Computed values

With r2SCAN+rVV10, we obtain for SnTi2O5 (P21/m) a density of 4.69 g/cm³, an energy above competing phases of 36 meV/atom and a cohesive energy of 6.31 eV/atom.
Calculations on LiVTe2 (C2/m) with r2SCAN yield a formation energy of -0.79 eV/atom.
With r2SCAN+rVV10, we obtain for HgP2 (P-3m1) a magnetic moment of 0.00 μB/atom.
Calculations on CrFe3C2O4F12 (Cm) with r2SCAN+rVV10 yield a calculated band gap of 1.41 eV.
Calculations on CuNaO2 (C2/m) with r2SCAN+U yield a density of 4.34 g/cm³ and an energy above competing phases of -62 meV/atom.
Calculations on Mn3Ni2MgO8 (Imm2) with r2SCAN+U yield a volume of 10.4 Å³/atom.
Calculations on GaFe (Pm-3m) with PBEsol yield a shear modulus of 92 GPa and a Young's modulus of 239 GPa.
With r2SCAN+D4, we obtain for VSe2 (Pnnm) a largest atomic moment of 2.20 μB, a magnetisation of 0.00 T, a size of the spin polarisation at Fermi level of 0.00 % and a lead of parallel spins over the best other order of -40 meV per magnetic atom.